{"formula": "amorphous Si2N2O with NH2, OH and NH at 1.7, 3.4 and 3.4 per nm² respectively", "case": "recoil ejection of NH from the surface, COM kick to NH along the outward normal, E_recoil = 10.66 eV, 2 N-Si bonds to slab, group's N at depth 1.94 Å from topmost atom, A_cell = 1.18 nm², T = 0 K, one run", "xc": "r²SCAN molecular dynamics", "remark": "a learned potential made the glass", "force pulling the NH back (at 4.76 fs) [eV/Å]": 7.44, "force pulling the NH back (at 10.3 fs) [eV/Å]": 7.64, "force pulling the NH back (at 18.48 fs) [eV/Å]": 3.72, "force pulling the NH back (at 30.84 fs) [eV/Å]": -0.45, "force pulling the NH back (at 44.21 fs) [eV/Å]": 0.46, "force pulling the NH back (at 58.4 fs) [eV/Å]": -0.01}